amorphous HfO₂ with 6.7×10¹⁴ OH/cm², reaction C3H9OSi* + H* → C3H10OSi at a full inhibitor layer of hexamethyldisilazane (bound by SiMe3(NHSiMe3) + H* → SiC3H9* + SiC3H11N; 2.5 per nm²), slab cell with a surface area of 1.19 nm² by transition-state theory on ωB97M-V//r²SCAN+rVV10 (remark: r2SCAN+rVV10 missed its lab check on layers' densities and losses; one patch of a glass that a learned potential made) => lg(r_net / s⁻¹) per site, competing pathways excluded, T = 150 °C -8.8, lg(r_net / s⁻¹) per site, competing pathways excluded, T = 250 °C -3.7, lg(r_net / s⁻¹) per site, competing pathways excluded, T = 350 °C -0.2, lg(r_net / s⁻¹) per site, competing pathways excluded, T = 450 °C 2.3
NiLu (Pnma), r2SCAN-optimized geometry with lattice parameters b < c < a by HSE06 + Boltzmann transport with a constant mean free path (remark: the same calculation in r2SCAN missed its lab check; so anisotropic that a polycrystal's value can lie far from the mean) => Hall carrier density at 295 K from the absolute value of the average Hall coefficient 12.0 ×10²² cm⁻³, carrier Hall mobility normalised to a mean free path of 1 nm at 295 K 0.384 cm2/V·s
pair of neutral Hf and Ta atoms in vacuum, lowest-lying state found, classical elastic scattering, repulsive part of the interaction, vs. relative kinetic energy by scalar-relativistic LDA (remark: not checked against measurements) => σMT(E = 100 eV) 4.93 Å², σMT(E = 300 eV) 3.37 Å², σMT(E = 1000 eV) 2.07 Å², σMT(E = 3000 eV) 1.24 Å²
Al₃Ni₂ (P3̄m1), substitutional H (H_Al) in the off-centre configuration, Wyckoff position 1a of Al by r2SCAN meta-GGA (remark: not checked against measurements) => ΔEf relative to the most stable H site (Ni-rich limit set by E_f = 0 for a native defect) 1.86 eV, ΔEf relative to the most stable H site (Al-rich limit set by E_f = 0 for a native defect) 2.52 eV, ΔEf relative to the most stable H site (midpoint chemical potentials) 2.19 eV
one additional H atom incorporated in an amorphous Ru₅₀Ta₅₀ matrix, single-cell value, topmost saddle of the optimal percolation path, neighbors Ta (1.79 Å), Ta (1.81 Å), Ta (1.82 Å) by r2SCAN meta-GGA (remark: a learned potential made the glass) => imaginary vibrational frequency of H in the fixed host (lowest of three modes) 585 cm⁻¹, second-highest of the three vibrational frequencies of H in the frozen host 1767 cm-1, frequency of the highest of three localized H vibrations with the host held fixed 1948 cm-1
V_O containing one H in amorphous In_3Sn_1Zn_2O_x, charge +1, H coordinated by Sn at 1.80 Å and In at 2.35 Å, nearest-neighbour O of H at 2.65 Å by r2SCAN meta-GGA (remark: a learned potential made the glass; this method's wavenumbers just missed their lab check) => highest harmonic vibrational frequency of H 1530 cm-1, Bader charge on H -0.41 e
stepped 4H-SiC(0001̄) surface with bilayer steps, H-terminated except at the reaction site, reaction SiH3Cl(g) → SiH3* + Cl* (dissociative adsorption; SiH3 goes to the C atom and Cl to the Si atom) at an atom of a step's edge and a top atom bonded to it (bare Si and bare C), lateral cell area of 2.62 nm² by rev-vdW-DF2//r²SCAN+rVV10 (remark: not checked against measurements) => adsorption energy before reaction, E(adsorbed) − E(separated) -0.36 eV, E(product) − E(separated reactants) -3.15 eV
initially bare (100) surface of TiN after replacing 1.4 N per nm² with 2 O each, A = 0.71 nm² per surface cell by r²SCAN+rVV10 (remark: a rebuilt layer, which a real surface needn't reach) => work function 4.08 eV, change in surface work function compared with the surface before modification 1.28 eV
AlSb (F-43m), H on Sb's site, charge -2, H relaxed off the site, like an interstitial beside a vacancy by HSE06 hybrid DFT (remark: from a small supercell, whose images affect the defect strongly) => shortest H–Al distance among the neighbors of H and of its initial site 1.66 angstrom, interatomic distance from H to its 2nd nearest Al among the neighbours of H and of its original site 1.86 angstrom, interatomic distance between H and the 3rd through 4th nearest of the aluminum atoms neighboring it or its unrelaxed position 3.31 angstrom, distance r(H–Sb) to the 2 nearest Sb atoms adjacent to H or to its site before relaxation 3.41 angstrom
Si–N bond cleavage in Si(OH)₃-N(SiH₃)₂ (a silicon nitride cluster model) by OH⁻ with N(CH₃)₄⁺ in aqueous solution, with 3 extra water molecules treated explicitly, 1 mol L⁻¹ preassembled etchant, via an associative pathway by ωB97M-V/C-PCM//B3LYP-D4 (remark: this method missed its lab check; the change with temperature is unreliable; ωB97M-V's Si-N barriers are far below those from measured etch rates) => log10 of the Eyring rate constant per bond (s⁻¹) at 80 °C and 1 M preassociated etchant 1.4
non-crystalline In–Ga–Zn oxide with [In]:[Ga]:[Zn] = 1:3:2, H atom (neighbours Ga at 1.56 Å (which has 3 O), Zn at 1.92 Å (3 O); nearest O at 2.51 and 2.71 Å) at an O vacancy holding two H (charge +1; as two H on metals; the missing O was bonded to 1 In, 1 Ga and 2 Zn; nearest metals Ga at 1.7 Å, Zn at 1.9 Å, Zn at 2.3 Å, In at 2.8 Å and Zn at 3.5 Å) by r2SCAN meta-GGA (remark: a learned potential made the glass; this form is never the stable one in HSE06) => ¹H a_iso 55 MHz, principal value of A(¹H) with the smallest magnitude 51.0 MHz, A_mid(¹H) (hyperfine principal value of intermediate magnitude) 53.3 MHz, ¹H hyperfine coupling tensor principal component (largest in magnitude) 60.7 MHz
dissociation of adsorbed MoOI₃ into adsorbed MoOI₂ and I on Mo(321) by harmonic transition-state theory on rev-vdW-DF2 (remark: this method missed its lab check on barriers; a pose with a barely broken bond is lower; the barrier may be too low, as DFT didn't follow the whole path) => decadic logarithm of the forward rate coefficient in s⁻¹ at 200 °C 12.1, decadic logarithm of the forward rate coefficient in s⁻¹ at 300 °C 12.1, decadic logarithm of the forward rate coefficient in s⁻¹ at 400 °C 12.2
bare NiAl(110), C atom (bonded to 3 H and Si; one of 3 alike) of intact adsorbed SiMe3F, coverage 1.08 per nm² by r²SCAN+rVV10 => r(C-H) 1.09 angstrom, r(C-Si) 1.85 angstrom, vertical offset Δz from the highest non-H atom of the pre-adsorption surface 3.7 angstrom
gas-phase dissociative electron attachment e⁻ + GaCl2(OiPr) → GaCl2⁻ + OiPr by ωB97M-V//ωB97X-D3(BJ) (remark: not checked against measurements) => thermodynamic threshold energy at 0 K 0.58 eV
amorphous Ga2O3, O atom (bonded to 3 Ga; 3.60 Å from the defect) at an O vacancy (charge 0; the missing O was bonded to 3 Ga; nearest metals Ga at 1.3 Å, Ga at 1.8 Å, Ga at 1.9 Å, Ga at 3.2 Å and Ga at 3.4 Å) by HSE06 on r²SCAN geometries (remark: such values missed their lab check; a learned potential made the glass; includes a lasting rearrangement of the glass) => electric quadrupole coupling constant C_Q of the O-17 nucleus 6.15 MHz
adsorbate-free Co(0001) surface, ordered monolayer of the phosphonic acid C11H23O3P (R-PO(OH)2 → RPO3H* + ½ H2, R = undec-10-enyl), surface density 3.17 molecules per nm², 1 in each cell by rev-vdW-DF2 (remark: this kind of calculation missed its lab check; such changes were mostly too negative) => work function shift relative to the uncoated surface -0.94 eV
non-crystalline In–Ga–Zn oxide with [In]:[Ga]:[Zn] = 1:1:2, O atom (neighbours Zn at 1.86 Å (which has 3 O), Ga at 1.87 Å (4 O), In at 2.27 Å (6 O); 3.2 Å from the defect) at an O vacancy (charge +1; the missing O was bonded to 1 In, 1 Ga and 2 Zn; nearest metals In at 1.8 Å, Zn at 2.4 Å, Zn at 2.4 Å, Ga at 2.7 Å and Zn at 3.4 Å) by LAK on r²SCAN geometries (remark: a learned potential made the glass; this form is never the stable one in HSE06) => l = 0 component of the spin population in the atom's PAW augmentation sphere 0.002 electrons, α minus β p-electron population in the atom's PAW sphere 0.058 electrons
gas-phase adduct of AlCl₃ with N₂H₄ preceding protonolysis to Al(NH₂NH)Cl₂ and HCl, 2S+1 = 1 by PBE0-D3(BJ)//ωB97X-D3(BJ) (remark: not checked against measurements) => enthalpy change from the free reactants at 298 K -166.0 kJ mol⁻¹
copper (Cu) (Fm3̄m), substrate-free layer, 0.72 nm thick, parallel to the (100) plane, thickness: 4 atomic layers, adsorbate: O (ordered, top side only), coverage: 7.8 atoms/nm² by r2SCAN meta-GGA => DOS(EF) normalised by the number of atoms in the conductor 0.349 states/(eV atom)
cyclic fragment cyclo[C(CH₂CH₃)(SiH₂)CHCHCHCH] on Ni-terminated δ-Ni₂Si(100), indexed with b < a < c by optB88-vdW//rev-vdW-DF2 (remark: the same calculation in rev-vdW-DF2 missed its lab check) => formation energy referenced to gas-phase CH₄, SiH₄ and H₂ 4.50 eV
Si-N cleavage in SiH₂(NH₂)-NHSiH₃ (cluster model of H-rich nitride or polysilazane, etchant: HF₂⁻, solvent: water), 1 M etchant, 3 more waters treated explicitly, associative channel by DLPNO-CCSD(T)/CBS//B3LYP-D4 plus ωB97M-V/SMD solvation (remark: this method missed its lab check; no saddle was found, so a constrained structure stands in for it) => G_rel of the 4th TS (Si–N bond-breaking step, 25 °C, separated reactants as reference) -0.5 kJ mol⁻¹
amorphous TiO₂ with 4.1×10¹⁴ OH/cm², reaction O-[C6H11]* + MoCl5 → O-MoCl4* + [C6H11]Cl at a full inhibitor layer of 3-hexyne (bound by hexyne + H* → C6H11*; 2.7 per nm²), less one molecule per cell,, slab cell with a surface area of 1.46 nm² by optB88-vdW//r²SCAN+rVV10 (remark: not checked against measurements; one patch of a glass that a learned potential made) => reaction energy with the products still adsorbed, referenced to the separated reactants -1.58 eV
dissociative (e,2e) reaction of gas-phase SnF(NH₂)₃ leading to neutral Sn(NH₂)₃ and the F⁺ ion by B2GP-PLYP-D3(BJ)//ωB97X-D3(BJ) (remark: not checked against measurements) => thermodynamic threshold energy at 0 K 22.34 eV
surface reaction CH₂NH₂_ads → CHNH₂_ads + H_ads on NiSi(111), Ni/Si termination by harmonic transition-state theory on rev-vdW-DF2 (remark: this method missed its lab check on barriers) => decadic logarithm of the forward rate coefficient in s⁻¹ at 200 °C 1.2, decadic logarithm of the forward rate coefficient in s⁻¹ at 300 °C 3.4, decadic logarithm of the forward rate coefficient in s⁻¹ at 400 °C 5.0, common logarithm of the rate constant of the back reaction in s⁻¹ per site, at 300 °C and unit coverages 1.6
gas-phase electron-impact dissociative ionization e + AsOI₂ → AsOI⁺ + I + 2e by CCSD(T)//ωB97X-D3(BJ) (remark: not checked against measurements) => thermodynamic threshold energy at 0 K 9.78 eV
amorphous Al2O3 with 7.2 OH per nm², reaction MoCl5 → MoCl4* + Cl* at a full inhibitor layer of hexafluoroacetylacetone (enol) (bound by Hhfac + OH* → C5HO2F6* + H2O; 2.7 per nm²), less one molecule per cell,, 1.11 nm² cell by r²SCAN+rVV10 (remark: one patch of a glass that a learned potential made; the slab has a lower form) => atoms-in-molecules (AIM) charge of the reacting Al atom at the transition state 2.58 e, atoms-in-molecules (AIM) charge of the reacting O atom at the transition state -1.32 e, atoms-in-molecules (AIM) charge of the reacting Mo atom at the transition state 2.20 e, atoms-in-molecules (AIM) charge of the reacting Cl atom at the transition state -0.59 e
gas-phase electron-impact dissociative ionization e + SiOF₂ → SiOF⁺ + F + 2e by r²SCAN-D4//ωB97X-D3(BJ) (remark: not checked against measurements) => thermodynamic threshold energy at 0 K 16.26 eV
PH3 adsorbed on bare monoclinic ZrO2(-111), coverage 0.75 per nm², intact by rev-vdW-DF2//r²SCAN+rVV10 (remark: not checked against measurements) => Ead (negative values indicate attraction to the surface) -0.63 eV
elementary step Al(N(CH₃)₃)(ads) → Al(ads) + N(CH₃)₃(ads) on the mixed Al/Sc-terminated Al₃Sc(111) surface by RPBE//rev-vdW-DF2 => forward barrier Ea,fwd, referenced to the adsorbed reactant 0.52 eV
Sr₃Li₂ (P4₂/mnm), r2SCAN-relaxed structure by r²SCAN + Boltzmann transport with a constant relaxation time (remark: this method missed its lab check on Hall coefficients for a constant mean free path; the structure isn't fully relaxed; the mean Hall coefficient's sign depends on the scattering that is assumed) => ordinary Hall coefficient for B ∥ a and ωcτ ≪ 1 at 295 K (RH < 0 for electrons) 4.89 ×10⁻¹⁰ m³/C, low-field ordinary Hall coefficient RH at 295 K for B ∥ c -10.9 ×10⁻¹⁰ m³/C, ordinary RH at 295 K (low-field limit, directional average, negative if electron-like) -0.367 ×10⁻¹⁰ m³/C
amorphous indium-zinc oxide (1:1 In:Zn), In atom (neighbours O at 2.08, 2.14, 2.15, 2.17 and 2.24 Å; nearest metal In at 3.16 Å; 2.18 Å from the defect) at an O vacancy (charge +1; the missing O was bonded to 4 In; nearest metals In at 1.9 Å, In at 2.2 Å, In at 2.7 Å, In at 2.7 Å and Zn at 3.1 Å) by LAK on r²SCAN geometries (remark: a learned potential made the glass; it may ionize in a larger cell; this form is never the stable one in HSE06) => l = 0 component of the spin population in the atom's PAW augmentation sphere 0.014 electrons, α minus β p-electron population in the atom's PAW sphere 0.011 electrons, local d spin magnetization in the PAW sphere 0.005 electrons
α-cristobalite SiO2(101) with 4.9 single silanols per nm², etch step (*O)3Si(SH) + HF(g) + H2O(g) → (*O)2SiF(SH) + *OH + H2O(g) (HF breaking the Si-O back bond, with H2O as the proton's relay), 1.63 nm² cell by HSE06-D3(BJ)//r²SCAN+rVV10 with a ωB97M-V cluster correction (remark: not checked against measurements) => pre-reaction coadsorption energy of the two molecules (negative values indicate binding) -1.25 eV, net energy change from isolated reactants to isolated products 0.50 eV, energy of the adsorbed products relative to the separated reactants -0.02 eV